Calculated properties

[RPBE] a Si dangling bond (backed by three Si) near the interface of HfO2 on Si(001), 0.7 Å into the Si from interface 2, the lower (001) face of Si against HfO2, total charge 0, reaction: Si-F + H2O → Si-OH + HF (remark: one path at one site in one model; an end point may not be fully relaxed; the path dips below its end; not checked against measurements): energy of the final state relative to the neutral passivated site alone and H2O in the gas = 0.32 eV
[LAK on r2SCAN geometries] GaSb (F-43m) with Ge on 3.12% of the Sb sites (5.5×10²⁰ cm⁻³), periodic array of neutral dopants, at the undoped r2SCAN+rVV10 lattice, no spin-orbit coupling (remark: not checked against measurements): Fermi level below the valence band edge = 0.252 eV, Fermi level below the conduction band edge = 0.975 eV
[HSE06 ΔSCF on r2SCAN+rVV10 geometries] hydroxylated m-HfO2(-111) with terminal and bridging OH coverages of 2.3 and 2.3 nm⁻², surface Hf atom (bonded to 5 O, and to O of the adsorbate; 1.5 Å below the adsorbate-free surface's top heavy atom) beside intact adsorbed HCHO, adsorbate coverage of 0.76 per nm² (remark: its lab check passed, but had no case like this; its calibration, in a metal, may not carry over; a bond of the surface opens; less sure for a transition metal in a compound): core-level Hf 4f7/2 binding energy (from the vacuum level of the adsorbate-free surface, calibrated to one measured line) = 21.21 eV
[HSE06 on r2SCAN geometries] a-GaZnO (Ga:Zn = 5:1), Ga atom (neighbours O at 1.86, 1.87, 1.92 and 1.93 Å; H at 1.74 Å; nearest metal Ga at 2.89 Å; 1.74 Å from the defect) at an O vacancy holding one H (charge 0; as H on metal; the missing O was bonded to 2 Ga and 2 Zn; nearest metals Zn at 1.8 Å, Ga at 1.9 Å, Ga at 2.0 Å, Zn at 2.2 Å and Ga at 3.3 Å) (remark: a learned potential made the glass; it may ionize in a larger cell; this form is never the stable one in HSE06): net s spin on the atom (in its PAW sphere) = 0.011 electrons, net p spin on the atom (in its PAW sphere) = 0.015 electrons, net d spin on the atom (in its PAW sphere) = 0.005 electrons
[r2SCAN ΔSCF on r2SCAN+rVV10 geometries] bare (001) surface of C54-TiSi2, Ta atom (bonded to 4 N, and to 2 Si of the surface) of intact adsorbed Ta(NtBu)(NEt2)3, adsorbate coverage of 0.64 per nm² (remark: its lab check passed, but had no case like this; the thin slab distorts; the surface is metastable, as it has a lower form; partly dissociated, with a bond stretched by over 18%; its calibration, in a metal, may not carry over; at best metastable, as a reacted form is lower; a bond of the surface opens; less sure for a transition metal in a compound): core-level Ta 4f7/2 binding energy (from the Fermi level, calibrated to one measured line) = 23.93 eV
[r2SCAN] a-GaZnO (Ga:Zn = 1:2), Zn atom (bonded to 4 O at 1.93 to 1.98 Å), quenched structure 3, no defects (remark: such values missed their lab check; a learned potential made the glass): quadrupole coupling C_Q of ⁶⁷Zn = -15.6 MHz, field-gradient asymmetry η = 0.45
[HSE06] h-BN (P63/mmc), Si on B's site, at the measured lattice, charge 0, spin 1/2, about C3v symmetry, nucleus: B with 3 N at 1.43 to 1.46 Å, 2.63 Å from the atom with the most spin, mean of 6 alike (remark: in a test radical the isotropic part was over 25% off the all-electron value): principal ¹¹B hyperfine value (smallest in size) = -0.35 MHz, principal ¹¹B hyperfine value (middle in size) = -1.39 MHz, principal ¹¹B hyperfine value (largest in size) = -3.02 MHz, core-polarization part of the isotropic ¹¹B hyperfine coupling = -0.64 MHz
[r2SCAN+rVV10 on r2SCAN geometries] an extra Ge atom in amorphous ZrO2, charge 0, mean over cells' lowest sites (remark: not checked against measurements; a learned potential made the glass; charge or spin leaves the guest in some cells): solution energy (against bulk Ge) = 2.20 eV, solution energy (against a free Ge atom) = -1.86 eV
[r2SCAN] V_O near the GeO2/Ge(001) interface, 2-coordinated site (all Ge) in amorphous GeO2, 4.8 Å away from interface 1 (remark: one site in one model; the same calculation in HSE06 missed its lab check): effective correlation energy U (charge 0) = 1.58 eV
[HSE06] N(Si)2 dangling-bond defect near the Si(001)/Si3N4 interface, distance from interface 1 into the amorphous Si3N4: 3.1 Å (remark: one site in one model; one charge is only metastable; the glass itself may hold the carrier; this method missed its lab check): transition level above valence band of Si (0/-1) = -0.44 eV
[HSE06] a-In–Ga–Zn–O with cation ratio In:Ga:Zn = 1:3:2, O vacancy with one H 3.6 Å away (charge 0; as H on metal; the missing O was bonded to 1 Ga and 3 Zn; the metals nearest to the vacant site are Zn at 1.4 Å, Ga at 1.8 Å, Ga at 3.2 Å, Zn at 3.4 Å and Ga at 3.6 Å) (remark: not checked against measurements; a learned potential made the glass): energy relative to the mean of the two neighbouring charge states (positive if this form is never stable) = 1.99 eV
[r2SCAN+rVV10//rev-vdW-DF2] Si2H6* + Br* → SiH3SiH2* + HBr* on Si-terminated tetragonal WSi2(112) at a precoverage of 6.4 Br/nm², periodic surface cell of 1.24 square nanometres (remark: the same calculation in rev-vdW-DF2 missed its lab check on clean surfaces' barriers; the surface itself rearranges; the layer rearranges into a higher form than its reference, and a lower one may exist; the layer has a lower arrangement that the search missed): activation barrier from the separately adsorbed reactants = 2.17 eV
[HSE06 on r2SCAN geometries] amorphous In-Ga-Zn oxide (In:Ga:Zn = 3:1:1), In atom (bonded to 6 O at 2.08 to 2.32 Å) (the 2nd highest in coupling of 3 such), defect-free, quenched sample 5 (remark: such values missed their lab check, which had only other elements; a learned potential made the glass): quadrupole coupling C_Q of ¹¹⁵In = -213 MHz
[RPBE//r2SCAN+rVV10] (101) surface of α-cristobalite SiO2 with 4.9 Q³ silanols per nm², reaction Sn-O-H* + SiH3(NiPr2) → Sn-O-SiH3* + HNiPr2 (next cycle's ligand exchange; following O-H* + SnCl4 → O-SnCl3* + HCl and then O-SnCl3* + H2O → O-SnCl2(OH)* + HCl and then O-SnCl2(OH)* + H2O → O-SnCl(OH)2* + HCl and then O-SnCl(OH)2* + H2O → O-Sn(OH)3* + HCl; the grafted Sn is bonded to one O and one OH of the surface), computational cell spanning 1.63 nm^2 (remark: r2SCAN+rVV10 missed its lab check on barriers; a barrierless path may exist; the starting surface has a lower form): activation barrier (from the adsorbed state) = 0.46 eV, transition-state energy (relative to the separated reactants) = 0.81 eV
[ωB97X-D3(BJ)] the gas-phase ligand exchange SiHCl(CH2CH3)2 + Zn(C2H5)2 → SiH(CH2CH3)3 + Zn(C2H5)Cl: activation entropy at 298 K and 1 bar (from separated reactants, singlet path) = -207.9 J/(mol K), zero-point contribution to the activation enthalpy (from separated reactants, singlet path) = 4.1 kJ/mol
[HSE06] gallium phosphide (GaP), Cd–O defect pair (Cd(Ga)–O(P)), charge -1, spin 1/2, about C3v symmetry, nucleus: O with 3 Ga at 2.05 Å and 1 Cd at 2.43 Å, part of the defect, 2.05 Å from the atom with the most spin (remark: this charge is never the stable one; probably depends on the cell's size): net p spin on the atom (in its PAW sphere) = -0.024 electrons
[HSE06] zincblende SiGe (F-43m), Mn diffusing interstitially, an ordered alloy, path: the lowest for long-range travel, charge 0 (remark: an unconfirmed saddle; not checked against measurements): migration barrier = 0.58 eV, migration volume (positive if pressure raises the barrier) = 5.3 Å³, slope of the migration barrier with tensile biaxial strain in the (001) plane (minimum over orientations) = -38 meV/%, slope of the migration barrier with tensile biaxial strain in the (001) plane (maximum over orientations) = -36 meV/%, slope of the migration barrier with tensile strain under uniaxial stress along [110] (minimum over orientations) = -26 meV/%, slope of the migration barrier with tensile strain under uniaxial stress along [110] (maximum over orientations) = -11 meV/%
[r2SCAN-D4//ωB97X-D3(BJ)] exchange reaction SnH2Cl2(g) + BH3(g) → SnH3Cl(g) + BH2Cl(g) (remark: not checked against measurements): reaction enthalpy at 298 K = -17.4 kJ/mol
[ωB97M-V//ωB97X-D3(BJ)] the gas-phase dissociation InCl2(iPr-amd)⁻ → InCl(iPr-amd) + Cl⁻, iPr-amd: N,N'-diisopropylacetamidinato (remark: not checked against measurements): dissociation energy at 0 K = 1.58 eV
[PBEsol ΔSCF on r2SCAN+rVV10 geometries] clean (010) surface of β-Ga2O3, C atom (in C4F5; bonded to F and 2 C, and to Ga of the surface) of reacted hexafluorobutadiene (split into F (on Ga) and C4F5 (on Ga and O)), adsorbate coverage of 0.73 per nm² (remark: its lab check passed, but had no case like this; the surface is metastable, as it has a lower form; other products may be lower): core-level C 1s binding energy (from the vacuum level of the adsorbate-free surface, calibrated to one measured line) = 292.60 eV
[RPBE//r2SCAN+rVV10] bare (100) facet of ZrN, etch step *NH2 + *NH → *N + NH3(g) (NH3 forming from NH2 and a neighbouring NH; once the site has reacted with 3 HF), in-plane supercell area: 1.36 nm2 (remark: not checked against measurements; a higher saddle may lie on the way; its electronic state is in doubt; the initial surface may have a lower form; the saddle covers only a later part of the step): activation barrier = 0.64 eV
[LDA] (Na, F) co-substituted perovskite SrZrO3 (1 Na on Sr sites and 1 F on O sites per 8 formula units), most stable of the arrangements considered, mechanically free, symmetry Pm, pseudocubic a, b, c from shortest to longest (remark: the same calculation in PBEsol on the r2SCAN+rVV10 structure missed its lab check): optical permittivity along a = 4.61, optical permittivity along b = 4.58, optical permittivity along c = 4.43
[a mean-field microkinetic model on optB88-vdW//rev-vdW-DF2 (worse than guessing on published processes)] [CuI]3 + NH3 + H2 thermal ALD of Cu on an Cu(111) substrate, reactants dosed in the order listed, doses: 10 Pa for 2 s then 100 Pa for 10 s then 100 Pa for 10 s, with 5 s purges (remark: this model missed its lab check; growth may be false or begin too cold, as the functionals may put it too far downhill; self-limited growth): net Cu growth per cycle (300 °C) = 0.61 atoms/nm²
[transition-state theory with Eckart tunneling on PBE0-D3(BJ)//ωB97X-D3(BJ)] exchange reaction NbF5(g) + BBr3(g) → NbBrF4(g) + BBr2F(g) (remark: not checked against measurements; overstated, as the saddle lies below the reactants): log10 of the rate constant in cm³ molecule⁻¹ s⁻¹ (100 °C, high-pressure limit) = -15.6, log10 of the rate constant in cm³ molecule⁻¹ s⁻¹ (200 °C, high-pressure limit) = -15.4, log10 of the rate constant in cm³ molecule⁻¹ s⁻¹ (300 °C, high-pressure limit) = -15.3, log10 of the rate constant in cm³ molecule⁻¹ s⁻¹ (400 °C, high-pressure limit) = -15.1